Calculations on AgGaTeS (Pna21) with r²SCAN yield a density of 5.40 g cm⁻³, an energy above the lowest-energy combination of other phases of 21 meV/atom and a cohesive energy per atom of 3.20 eV/atom.
With r2SCAN+U, we obtain for zircon-type titanium orthosilicate a density of 3.99 g cm⁻³.
Calculations on ordered TiSe0.5S1.5 (P-3m1) with r²SCAN yield a density of 3.57 g cm⁻³, an energy above the lowest-energy combination of other phases of 4 meV/atom, a cohesive energy per atom of 4.91 eV/atom and a DOS at E_F of 0.04 per eV per atom.
Calculations on AgSn2SbTe2Se2 (Cmmm) with r2SCAN+rVV10 yield a density of 6.63 g cm⁻³, an energy above the lowest-energy combination of other phases of 51 meV/atom, a cohesive energy per atom of 3.16 eV/atom and a DOS at E_F of 0.11 per eV per atom.
With r²SCAN, we obtain for Sc2N (R-3m) a density of 3.60 g cm⁻³, a cohesive energy per atom of 5.70 eV/atom and a DOS at E_F of 0.744 per eV per atom.
With r2SCAN+U, we obtain for CaTiO2 (P-6m2) a density of 4.29 g cm⁻³ and an energy above the lowest-energy combination of other phases of 210 meV/atom.
With r2SCAN+rVV10, we obtain for Sc6OsTe2 (P-62m) a density of 6.00 g cm⁻³, an energy above the lowest-energy combination of other phases of -9 meV/atom, a cohesive energy per atom of 5.08 eV/atom and a DOS at E_F of 0.84 per eV per atom.
With r2SCAN+rVV10, we obtain for Mg2CdZn2Se5 (Imm2) a density of 4.57 g cm⁻³, an energy above the lowest-energy combination of other phases of 21 meV/atom and a cohesive energy per atom of 3.23 eV/atom.
Calculations on Tb5YN4 (Cm) with r²SCAN yield a density of 8.44 g cm⁻³, an energy above the lowest-energy combination of other phases of 45 meV/atom and a DOS at E_F of 0.39 per eV per atom.
With r²SCAN, we obtain for CsPtIrTe3 (C2/m) a density of 7.96 g cm⁻³, an energy above the lowest-energy combination of other phases of 137 meV/atom, a cohesive energy per atom of 3.88 eV/atom and a DOS at E_F of 0.28 per eV per atom.
With r²SCAN, we obtain for LiCu3Re6Te3S8 (R-3c) a density of 6.83 g cm⁻³, an energy above the lowest-energy combination of other phases of 35 meV/atom and a cohesive energy per atom of 4.72 eV/atom.
Calculations on Mg2AlB4O (R-3m) with r²SCAN yield a density of 2.92 g cm⁻³, a cohesive energy per atom of 5.10 eV/atom and a DOS at E_F of 0.139 per eV per atom.
With r2SCAN+rVV10, we obtain for La2CuSbSe5 (Pnma) a density of 6.33 g cm⁻³, an energy above the lowest-energy combination of other phases of 34 meV/atom and a cohesive energy per atom of 4.60 eV/atom.
With r2SCAN+rVV10, we obtain for TmCuZnS3 (R3m) a density of 5.63 g cm⁻³ and an energy above the lowest-energy combination of other phases of 12 meV/atom.
Calculations on CoBe8Ga (R-3m) with r²SCAN yield a density of 3.82 g cm⁻³, an energy above the lowest-energy combination of other phases of 98 meV/atom, a cohesive energy per atom of 3.81 eV/atom and a DOS at E_F of 0.25 per eV per atom.
Calculations on InGaAl2S4 (I422) with r²SCAN yield a density of 3.42 g cm⁻³, an energy above the lowest-energy combination of other phases of 116 meV/atom and a cohesive energy per atom of 3.90 eV/atom.